monoclinic SnPd2Ag3 (space group C2) by DFT (r2SCAN) -> bulk modulus B0 121 GPa